Computed values

Formula & Method & Remark & ΔE_sub of In relative to the most stable In state there [eV] & Energy of the In–vacancy pair on the Cu lattice sites above the In ground-state configuration there [eV] & Energy penalty for In as an interstitial or interstitialcy relative to its most stable state there [eV] \\
\hline
intergranular diffusion of In along the Σ5 (210)[001] symmetrical tilt boundary in fcc Cu & DFT-PBEsol & the same calculation in r2SCAN missed its lab check & 0.10 & 0.00 & 0.38 \\